## magnesia (space group Fm3̄m), Zr substitutional on Mg (ZrMg), charge 0, spin 1, about D4h symmetry, nucleus: Zr with 6 O at 2.21 to 2.28 Å, part of the defect and with the most spin
r2SCAN on HSE06 geometries results
net spin on the atom (in its Voronoi cell): 1.308 electrons